| Crystal | System | Method | Hirshfeld charge q(Cr) [e] | Least positive Hirshfeld partial charge among the CO ligands [e] | Most positive Hirshfeld charge on a single CO ligand [e] | Phosphine Hirshfeld charge [e] |
|---|---|---|---|---|---|---|
| gaseous Cr(CO)4(PH3) | name: tetracarbonyl(phosphine)chromium | ωB97X-D3(BJ) | 0.23 | -0.14 | -0.08 | 0.17 |